{"formula": "rhombohedral potassium niobate", "sg": "R3m, No. 160", "xc": "HSE", "calculated Eg (direct) [eV]": 4.884}